First-principles data

formula & symmetry & method & result \\
\hline
tetragonal MnFeRh4Ga2 & P4/mmm & r2SCAN & net spin moment 1.14 μB/atom \\
monoclinic Na2NiGaO4 & P2/m & r2SCAN+U & DOS effective mass md* of the conduction band 1.8 m₀; effective density of states in the conduction band at 300 K 6.2e+19 per cm³; separation between the spin-up and spin-down conduction band minima 1.76 eV; effective mass of a hole (m*h) 2.2 m₀; mdh* 3.0 m₀; valence-band effective DOS at 300 K 1.3e+20 per cm³ \\
Cu5Ag & Pmmm & r2SCAN & mean net atomic charge of Cu from Bader analysis 0.02 e; mean net atomic charge of Ag from Bader analysis -0.12 e \\
rhombohedral Sc2Zn17 & R-3m & r2SCAN & product of resistivity and electron mean free path along the least favourable axis 19.6 ×10⁻¹⁶ Ω m² \\